First-principles data

At the HSE06 on r2SCAN geometries level, a Zn atom (bonded to 4 O; 2.44 Å from the defect) at interstitial H (charge +1; as a hydroxyl; nearest metals Zn at 2.4 Å, Zn at 2.4 Å, In at 2.6 Å, Zn at 2.7 Å and In at 2.9 Å) in a-InGaZnO4 (cooling rate 3 K/ps) (remark: such values missed their lab check; a learned potential made the glass) shows a quadrupole coupling C_Q of ⁶⁷Zn of -17.4 MHz.

At the r2SCAN meta-GGA level, a Zn atom (bonded to 4 O; 2.84 Å from the defect) at an O vacancy (charge +2; the missing O was bonded to 1 In and 4 Zn; nearest metals Zn at 2.0 Å, Zn at 2.0 Å, In at 2.3 Å, Zn at 2.8 Å and Zn at 2.9 Å) in non-crystalline In-Zn oxide of metal composition In:Zn = 1:3 (remark: such values missed their lab check; a learned potential made the glass) shows a quadrupole coupling C_Q of ⁶⁷Zn of 23.6 MHz and a field-gradient asymmetry η of 0.53.